Computed values

ωB97M-V/SMD//B3LYP-D4 predicts that the third transition state in the aqueous cleavage of the Si-N bond of Si(NH2)F2-N(SiH3)2 (a cluster model of silicon nitride) by HF2⁻ with NH4⁺ (3 further explicit waters, etchant at 1 mol/L, its parts already together, associative path; at this point: Si-F forms) has a Si-N Wiberg bond order (bond to the leaving group) of 0.71, an IAO net charge q(Si) of the central atom of 1.93 e, a leaving N atom charge (IAO) of -1.34 e and a Wiberg bond order (WBO) of the forming silicon–fluorine bond of 0.09.